## ferrous pseudobrookite (FeTi₂O₅), (001) face, 10.0 Å film
HISS results
IP: 6.0 eV

## Sr₂P (Fd3̄m)
MS-PBEl results
DOS near EF (about ±0.4 eV): 0.405 states/eV per atom

## Fe₃Co₃NiPt (C2/m)
MACE-MPA-0 (machine-learned potential) results
volume per atom: 12 Å³/atom

## PbCdSn₂Te₄ (010) surface (C2/m), 6.6 Å film
r2SCAN+rVV10 results
E_surf: 0.5 J m⁻²